DFT results

NbMoSe4, sheet, +0.75% biaxial strain in its plane; GFN1-xTB (tight binding); density of electronic states g(E) within roughly 0.2 eV on either side of the Fermi level: 0.739 states/eV per atom; strain energy: 0.998 meV per atom; avg. in-plane σ_2D (tension > 0): 0.559 N/m
Mg3Pd3As4 (P-43m, No. 215); LDA; density of electronic states g(E) within roughly 0.2 eV on either side of the Fermi level: 0.539 states/eV per atom
TaWN2 (Pmm2, No. 25), under biaxial strain of +3% in the (100) plane; LDA; density of electronic states g(E) within roughly 0.2 eV on either side of the Fermi level: 0.422 states/eV per atom; ⟨v_F⟩: 4.667 10⁵ m/s
NbNi (P4/nmm, No. 129), pressurized to 7.5 GPa; GGA-PBE; density of electronic states g(E) within roughly 0.2 eV on either side of the Fermi level: 0.727 states/eV per atom; ⟨v_F⟩: 3.661 10⁵ m/s
CaF2-type nickel disilicide; WC; density of electronic states g(E) within roughly 0.2 eV on either side of the Fermi level: 0.305 states/eV per atom; ⟨v_F⟩: 6.832 10⁵ m/s
ordered Hf0.5Ti0.5Si (Pmc21, No. 26); revTPSS; density of electronic states g(E) within roughly 0.2 eV on either side of the Fermi level: 0.262 states/eV per atom
NbAl2 (Fm-3m, No. 225); r²SCAN; density of electronic states g(E) within roughly 0.2 eV on either side of the Fermi level: 0.984 states/eV per atom; ⟨v_F⟩: 4.148 10⁵ m/s
Ir3Rh (C2/m, No. 12), +3.38% [100]/[010] shear strain; GGA-PBEsol; density of electronic states g(E) within roughly 0.2 eV on either side of the Fermi level: 0.980 states/eV per atom; strain energy: 9.689 meV per atom; shearing stress: 6.530 GPa